DFT results

| crystal | system | functional | remark | binding energy to the surface (negative if bound) [eV] |
|---|---|---|---|---|
| OH adsorbed on Si-CH<sub>3</sub>-terminated a-SiO<sub>2</sub> (4.1 Si-CH<sub>3</sub> nm⁻²) | coverage 0.69 per nm², intact | HSE06-D3//r2SCAN+rVV10 | not checked against measurements; one small patch, and a learned potential made the glass; at best metastable, as a reacted form is lower in r2SCAN+rVV10; a bond of the surface opens | -1.35 |
| MoF<sub>6</sub> precursor or reactant on a fluorinated monoclinic HfO<sub>2</sub>(-111) surface with 18.3 fluorine atoms per nm² | coverage 0.76 per nm², intact | RPA@PBEsol//r2SCAN+rVV10 | not checked against measurements; the surface is metastable, as it has a lower form; a bond of the surface opens | -0.44 |